First-principles data

Task: estimate the r2SCAN result for Fe3In4 (space group C2/m) (P = 4 GPa).
Answer: net magnetization 0.0 μB per atom